DFT results

1. ordered GeSe0.25S0.75 [P-1, No. 2], rhodium-for-germanium substitution (Rh_Ge), ordered alloy, Wyckoff position 2i with 2 S and 1 Se neighbors at an average distance of 2.48 Å: r2SCAN+rVV10 Bader charge of the Rh atom in charge state +1 0.36 e, Bader charge of the Rh atom in charge state 0 0.30 e, Bader charge of the Rh atom in charge state -2 -0.01 e, Bader charge of the Rh atom in charge state -3 -0.13 e